Computed values

rev-vdW-DF2 gives an ordered monolayer of the phosphonic acid C11H25O3P (R-PO(OH)2 → RPO3H* + H*, R = undecyl, H* on a surface anion) on clean rutile SnO2(110) (packing density 2.33 molecules/nm², 1 per supercell) (remark: sensitive to the slab's thickness; protons moved, so the layer isn't quite the equation's product) a count of tail torsion angles in the gauche state of 0 per cell, an average number of bonds formed with the substrate of 2 per molecule and an average adsorbate–substrate bond length d(O–Sn) of 2.06 Å.
optB88-vdW//rev-vdW-DF2 predicts that the elementary step CH3N* → CH3* + N* on D0₂₃-type ZrAl3(110) with Al termination (remark: not checked against measurements) has a reaction energy for separately adsorbed reactants and products of -0.26 eV.
hybrid DFT (HSE06) gives Sn interstitial migration in gallium phosphide (path: the lowest for long-range travel, charge +2) (remark: not checked against measurements) a migration barrier of 1.35 eV.
LC-ωPBE-D3(BJ)/SMD//B3LYP-D4 with no outer waters predicts that the aqueous conversion of [Mn(C2H6O7P2)(H2O)4]⁺ (octahedral, quintet, ligand bound by 2 phosphoryl O, protonated at alcohol O and phosphoryl O ×2) to [Mn(C2H7O7P2)(OH)(H2O)3]⁺ (octahedral, quintet, ligand bound by 2 phosphoryl O, protonated at alcohol O and phosphoryl O ×3) (balanced by liquid water; ligand, in any protonation state: 1-hydroxyethane-1,1-diphosphonate) (remark: not checked against measurements) has a change in standard Gibbs free energy at 25 °C of 5.4 kJ/mol.